First-principles data

| Compound | Symmetry | Case | Theory | Remark | Result |
|---|---|---|---|---|---|
| La$_2$PdPtSi$_2$ | Pc | - | PBEsol | - | calculated bandgap 0.00 eV |
| Ca$_3$O$_{14}$Sr$_3$V$_4$ | Cmmm | - | HSEsol | - | calculated bandgap 0.00 eV |
| LaYZnAl | F-43m | neutral La vacancy, 32-atom cell | MVS | - | DOS near E$_F$ (about ±0.4 eV) 0.624 states/eV per atom |
| CCaFO$_3$Rb (11-20) surface | P-6m2 | 12.8 Å thick film | r²SCAN+D3(BJ)-ATM | - | surface energy γ 0.57 J m⁻² |
| CoY$_3$ (001) surface | Pnma | 6.2 Å thick film | r2SCAN | - | electron work function 3.18 eV |
| L12 FePd$_3$ | - | - | PBEsol+DMFT | - | largest lasting magnetic moment of any d shell in the paramagnetic regime 3.020 μB; largest unscreened (instantaneous) d-shell local moment 3.125 μB |
| C$_3$Hf$_2$Zr (110) surface | I4/mmm | 6.9 Å thick film | PBEsol | - | DOS near E$_F$ (about ±0.2 eV) 0.188 states/eV per atom |
| VZn$_8$ | I4/mmm | - | vdW-DF2 | - | DOS near E$_F$ (about ±0.4 eV) 0.489 states/eV per atom; spin polarisation near the Fermi level 17.93 %; maximum atom-resolved spin moment 1.356 μB |
| Sn3Ge11 | R3m | Si substituting for Sn (site 2 of 3), 1 in 9 | r2SCAN | - | DOS near E$_F$ (about ±0.4 eV) 0.042 states/eV per atom |
| Mo2IrRh5 | Amm2 | neutral Mo-on-Rh antisite (site 2 of 3), 32-atom cell | PBEsol | - | DOS near E$_F$ (about ±0.4 eV) 0.722 states/eV per atom |
| Hf4Ru7Si6 | Im-3m | neutral Hf vacancy, 34-atom cell, from the pure elements | WC | doubtful: it includes the strain energy of another functional's geometry | E$_f$ 4.73 eV |
| Ba2PtZn3Ga4 | P-4m2 | Al substituting for Pt, 1 in 4 | HSE06 | - | DOS near E$_F$ (about ±0.4 eV) 0.396 states/eV per atom |
| Al$_2$Fe$_5$MnNb$_4$ | Amm2 | - | r2SCAN | - | average volume per atom 13.8 Å³ per atom |
| AgCuIn$_2$S$_3$Te | Cm | - | PET-MAD-S 1.6 (machine-learned potential) | - | v$_t$ (polycrystal) 1.812 km s⁻¹; elastic Debye temperature θ$_D$ 208.4 K |
| AlCu$_2$Ni | R3m | - | PBEsol | - | C$_{13}$ 99.61 GPa; C$_{33}$ 304.1 GPa; C$_{44}$ 58.54 GPa; polycrystalline Poisson's ratio ν (Hill average) 0.332; polycrystalline P-wave velocity 5.603 km s⁻¹; v$_t$ (polycrystal) 2.808 km s⁻¹ |
| Ta$_5$Ti$_5$W$_2$ | C2/m | Sc$_{\mathrm{Ta}}$ (site 1 of 3), substitution level 1/15 | r²SCAN+D3(BJ) | - | DOS near E$_F$ (about ±0.4 eV) 1.264 states/eV per atom |
| Ba$_2$O$_6$SrTa (010) surface | C2/m | 9.1 Å thick film | PBEsol | - | DOS near E$_F$ (about ±0.2 eV) 1.010 states/eV per atom |
| Al$_3$As$_3$In$_2$P$_2$ (100) surface | C2 | 13.6 Å thick film | r2SCAN | - | surface energy γ 1.11 J m⁻² |
| BiIn$_2$NiPd | P3m1 | - | AM05 | - | DOS near E$_F$ (about ±0.4 eV) 0.498 states/eV per atom |
| CZn | P-3m1 | Si$_{\mathrm{C}}$, substitution level 1/18 | HISS | - | DOS near E$_F$ (about ±0.4 eV) 0.139 states/eV per atom |
| Cu2MoTe4 | I-4 | neutral Mo-on-Cu antisite, 35-atom cell | WC | - | net magnetic moment of the simulation cell (spin only) 0.992 μB; maximum atom-resolved spin moment 0.568 μB |
| Pb$_6$SSe$_2$Te$_3$ | P3m1 | Br$_{\mathrm{Se}}$ (site 2 of 2), substitution level 1/8 | SOGGA | doubtful: it includes the strain energy of another functional's geometry | energy of substitution -0.28 eV |
| F$_6$MnRb$_2$V | Fm-3m | Zr$_{\mathrm{V}}$, substitution level 1/4 | r2SCAN | doubtful: two programs disagree under PBEsol | average of the 6 shortest interatomic distances from the doping site 2.185 angstrom |
| Pd2Au2Bi | P4/mbm | (100) surface, 10.8 Å film | HSE06 | - | electron work function 4.78 eV |